Computed values

Compound; Space group; Functional; Result
CuSe3S6; C2; DFT-PBE; formation energy 0.04 eV/atom
Eu2Rh2Ge; Immm; DFT-PBE; "density 8.94 g/cm³; cohesive energy 4.47 eV/atom; states at Fermi level 1.28 per eV per atom"